With GGA-PBEsol, we obtain for YAlN2 (space group P-3m1, no. 164) (remark: without LO-TO splitting) a highest-frequency Γ mode without LO–TO splitting of 671 1/cm.
With AM05, we obtain for NaVS2 (space group P-3m1) a calculated bandgap energy of 0.00 eV.
Calculations on SnGe2Te3 (space group P1, no. 1) (56% unlike-species pairs, P1 ordering) with optB88-vdW yield an energy relative to the ordered Cm structure of -0.247 meV atom⁻¹.
With MACE-MPA-0 (machine-learned potential), we obtain for ScBN2 (space group Amm2) (remark: doubtful: it includes the strain energy of another functional's geometry) a ΔE_f of -0.72 eV atom⁻¹.
Calculations on rutile TiO2 with r2SCAN+D3(BJ) yield a static ε_r of 317.0. When it is measured, the static permittivity is 100 (rutile, 298 K).
With GGA-PBEsol, we obtain for Co3NiSi8 (space group Cmmm, no. 65) (-1% [010] uniaxial strain) a largest Co–ligand distance in the first coordination shell of 2.306 Å and a mean ε_trans of 0.379 %.
Calculations on Mg2Cd2ZnHgTe6 (space group C2, no. 5) (ε_biax = +1% in the (100) plane) with r²SCAN yield a length of lattice vector a of 6.373 Å, a b-axis lattice constant of 19.52 Å, a lattice parameter c of 6.525 Å, a density of 5.340 g/cm3, an average distance from each atom to its closest neighbor of 2.757 Å and a shortest Cd–X distance (X in the first shell) of 2.833 Å.
With r²SCAN, we obtain for MnCoPtNi (space group Pmmm, no. 47) a net magnetic moment μ of 1.70 μ_B/atom.
Calculations on B20 CoGe (space group P213) (at 20 GPa) with LDA yield a lowest ω_opt(Γ) (< 0 if imaginary) of 163.4 1/cm.
With GGA-PBE, we obtain for Pt (space group Fm-3m) a second-order elastic constant C44 of 74.18 GPa. Experiment gives it a C44 of 76.5 GPa (single crystal, 300 K).
With LDA, we obtain for α-V2O5 (space group Pmmn, no. 59) (+3% biaxial strain in (100), no Poisson relaxation) (remark: doubtful: it relaxed to a cell whose proportions differ from the given one's by over 8%) a CBM effective mass of 2.03 m0.
Calculations on MgY2NiAu (space group Cmmm, no. 65) with PET-OMat-S (machine-learned potential) yield a lowest ω_opt(Γ) (< 0 if imaginary) of 47.57 1/cm.